When Mn$_2$Sr$_3$P$_4$ (#12) is calculated with DFT (r2SCAN), the magnetic moment per atom is 0.0 μB/atom.
When Rb2NaRhCl6 (Fm-3m) is calculated with DFT-PBE, the magnetic moment per atom is 0.0 μB/atom.